GGA-PBE predicts that RuBC (No. 187) (lattice parameters set to FeBC values) has a ⟨d$_{NN}$⟩ of 1.862 Å and an average distance from the Ru site to its 18 nearest neighbors of 2.530 Å.
GGA-PBE gives Mn$_{5}$FeSn$_{2}$ (No. 38) (+2.4% biaxial (010) strain at constant perpendicular cell length) a ⟨d$_{NN}$⟩ of 2.528 Å, a shortest bond length from Fe to its first coordination sphere of 2.445 Å and a longest Fe bond length in the first coordination shell of 3.094 Å.
GGA-PBE gives FePtPd3Ni3 (P-4m2) (+2.25% shear strain between [001] and [100]) a ⟨d$_{NN}$⟩ of 2.640 Å, a shortest bond length from Pd to its first coordination sphere of 2.640 Å and a longest Pd bond length in the first coordination shell of 2.720 Å.
GGA-PBEsol predicts that CoNiSi4 (R-3m) (+3% uniaxial strain along [0001], other dimensions held) has a ⟨d$_{NN}$⟩ of 2.317 Å, a shortest bond length from Ni to its first coordination sphere of 2.339 Å and a longest Ni bond length in the first coordination shell of 2.394 Å.
GGA-PBEsol predicts that an atomically thin sheet of LuTaS$_{2}$Se$_{2}$ (ε$_{biax}$ = -0.5% in plane) has a ⟨d$_{NN}$⟩ of 2.510 Å, a geometric thickness (center to center of the outermost atoms) of 3.071 Å, a shortest bond length from Se to its first coordination sphere of 2.573 Å and a longest Se bond length in the first coordination shell of 2.762 Å.
GGA-PBE predicts that AlCNi$_{3}$ (No. 221) (-2.25% biaxial (001) strain at constant perpendicular cell length) has a ⟨d$_{NN}$⟩ of 2.006 Å, a shortest bond length from Ni to its first coordination sphere of 1.844 Å and a longest Ni bond length in the first coordination shell of 1.887 Å.
GGA-PBE predicts that PbCd$_{4}$Se$_{5}$ (No. 44) (+1.5% biaxial (010) strain at constant perpendicular cell length) has a ⟨d$_{NN}$⟩ of 2.736 Å, a shortest bond length from Se to its first coordination sphere of 2.703 Å and a longest Se bond length in the first coordination shell of 3.030 Å.
PBE+D3(BJ) gives NbTi2ReS8 (No. 156) (at the lattice parameters of NbW2ReS8) a ⟨d$_{NN}$⟩ of 2.408 Å and an average distance from the Ti site to its 6 nearest neighbors of 2.400 Å.